Relaxed structures from a DFT study of Mn substituting for Cu at the Σ5 (310)[001] symmetric tilt grain boundary in θ-CuAl2

They can include metastable forms and reference structures, such as a clean host or a free molecule. Learned potentials proposed many of the starting structures, and made any amorphous part.

A bicrystal and its third vector (Al112Cu55Mn, net moment 3 μB), relaxed in r2SCAN:
168
Lattice="9.5995 0 0.0032 -2.3999 9.489 0.0099 0.0088 0.03 26.7236" pbc="T T T"
Cu 3.589 1.057 0
Cu 8.388 1.057 0.002
Al -0.013 8.803 1.512
Al 4.786 8.803 1.517
Al 7.187 2.55 1.649
Al 2.388 2.551 1.645
Cu -1.187 4.743 1.984
Cu 1.16 4.743 1.985
Cu 3.613 4.742 1.993
Cu 5.96 4.74 1.988
Al -0.015 0.728 2.244
Al 4.786 0.729 2.246
Al 2.386 6.947 2.267
Al 7.183 6.945 2.27
Al -0.018 3.112 3.513
Al 4.788 3.112 3.518
Al -0.014 6.303 3.611
Al 4.789 6.296 3.626
Cu -1.211 8.558 3.783
Cu 1.181 8.563 3.79
Cu 3.59 8.557 3.787
Cu 5.981 8.559 3.796
Al 2.383 1.301 4.081
Al 7.186 1.301 4.085
Al 2.383 4.498 4.219
Al 7.186 4.499 4.218
Al 2.379 6.937 5.379
Al 7.179 6.932 5.387
Al -0.014 0.593 5.464
Al 4.785 0.595 5.466
Cu 1.184 2.828 5.733
Cu 3.584 2.83 5.733
Cu 5.99 2.828 5.739
Cu 8.384 2.835 5.743
Al -0.022 5.083 5.988
Al 4.787 5.074 6.014
Al -0.018 8.289 6.05
Al 4.786 8.292 6.051
Al 2.383 1.191 7.296
Al 7.194 1.184 7.296
Al 2.373 4.414 7.334
Al 7.179 4.416 7.361
Cu 1.184 6.645 7.613
Cu -1.218 6.664 7.612
Cu 3.585 6.669 7.601
Cu 5.977 6.655 7.629
Al 2.387 8.883 7.878
Al 7.192 8.9 7.879
Al 4.796 2.54 7.962
Al -0.003 2.555 7.976
Al -0.029 4.996 9.126
Al 4.762 4.997 9.151
Al -0.011 8.167 9.274
Al 4.795 8.196 9.271
Cu 3.585 0.893 9.537
Cu 1.197 0.924 9.569
Cu 5.993 0.936 9.559
Cu 8.389 0.929 9.562
Al 2.405 3.169 9.73
Al 7.194 3.189 9.742
Al 2.405 6.386 9.831
Al 7.186 6.381 9.842
Al -0.013 2.547 11.09
Al 4.773 2.527 11.08
Al 2.39 8.796 11.13
Al 7.182 8.76 11.117
Mn 3.54 4.725 11.388
Cu 1.185 4.767 11.35
Cu 6.02 4.75 11.381
Cu 8.356 4.754 11.381
Al -0.021 6.961 11.73
Al 2.388 0.706 11.838
Al 7.191 0.719 11.843
Al 4.761 6.941 11.75
Al 2.411 3.152 13.309
Al -0.004 1.217 13.357
Al 4.815 1.217 13.379
Al 7.23 3.134 13.41
Al 0.005 4.338 13.372
Al 4.816 4.289 13.394
Al 2.419 6.132 13.358
Al 7.204 6.126 13.381
Cu -1.208 8.471 13.366
Cu 1.2 8.461 13.363
Cu 3.596 8.487 13.384
Cu 5.996 8.453 13.364
Al 7.211 0.719 14.9
Al 2.399 0.754 14.862
Al 0.003 6.97 14.999
Al 4.8 6.994 15.038
Cu 1.235 4.788 15.363
Cu 3.582 4.804 15.388
Cu 6.027 4.805 15.376
Cu 8.376 4.788 15.373
Al -0.007 2.586 15.625
Al 4.795 2.598 15.643
Al 2.391 8.814 15.615
Al 7.199 8.815 15.611
Al 2.405 6.43 16.892
Al 7.204 6.429 16.893
Al 2.394 3.24 16.995
Al 7.2 3.24 17
Cu 1.205 0.978 17.151
Cu 3.592 0.982 17.155
Cu 6 0.987 17.163
Cu 8.396 0.984 17.167
Al 0.002 8.233 17.44
Al 4.799 8.249 17.463
Al 0.008 5.04 17.589
Al 4.809 5.045 17.608
Al 0.003 2.604 18.753
Al 4.8 2.604 18.759
Al 2.395 8.953 18.84
Al 7.202 8.954 18.842
Cu -1.195 6.717 19.102
Cu 1.201 6.714 19.104
Cu 3.604 6.719 19.11
Cu 6.002 6.717 19.112
Al 2.4 1.251 19.423
Al 7.199 1.252 19.429
Al 2.401 4.469 19.379
Al 7.201 4.471 19.38
Al 0.003 5.134 20.718
Al 4.801 5.132 20.72
Al 0.004 8.353 20.664
Al 4.804 8.354 20.67
Cu 1.203 2.887 20.99
Cu 3.6 2.886 20.991
Cu 6.004 2.888 20.994
Cu 8.399 2.889 20.991
Al 0.001 0.651 21.251
Al 4.801 0.65 21.254
Al 2.401 6.993 21.341
Al 7.202 6.994 21.341
Al 2.405 4.557 22.507
Al 7.204 4.559 22.508
Al 2.402 1.358 22.641
Al 7.202 1.358 22.643
Cu -1.193 8.616 22.928
Cu 1.199 8.618 22.93
Cu 3.607 8.615 22.934
Cu 5.998 8.618 22.934
Al 0.003 6.358 23.101
Al 4.804 6.356 23.102
Al 0.002 3.174 23.206
Al 4.801 3.174 23.208
Al 0.003 0.786 24.473
Al 4.803 0.786 24.476
Al 2.402 7.004 24.456
Al 7.202 7.006 24.456
Cu -1.169 4.804 24.735
Cu 1.178 4.801 24.733
Cu 3.631 4.803 24.736
Cu 5.978 4.801 24.736
Al 2.404 2.611 25.077
Al 7.204 2.611 25.078
Al 0.002 8.863 25.203
Al 4.803 8.863 25.208
Cu 1.192 1.088 26.722
Cu 5.992 1.088 26.723
Al -0.006 3.422 26.72
Al 4.795 3.423 26.724
Al 2.398 5.248 26.725
Al 7.195 5.257 26.724
Al 0 6.415 26.718
Al 4.795 6.418 26.723
Al 2.393 8.336 26.723
Al 7.193 8.334 26.725
